Computed values

* GeH₄ on clean Pt(111), coverage 0.94 per nm², reacted: split into GeH (on Pt) and 3 × H (on Pt), 3 Ge-H bonds opened: rev-vdW-DF2 shortest Ge_ads–Pt_surf bond distance 2.40 Å